A Pᵢ center in ordered AlSb₀.₅As₀.₅ (P4̄m2) (ordered phase of the alloy) was studied in r2SCAN+rVV10, where its Bader charge of the P atom in charge state +1 equals -1.13 e, its Bader charge of the P atom in charge state 0 equals -1.37 e and its Bader charge of the P atom in charge state -1 equals -1.61 e.
Within r2SCAN meta-GGA, P on Sb's site in Al8SbAs7 (F-43m) (an ordered alloy) is found to have a Bader charge of the P atom in charge state 0 of -2.22 e.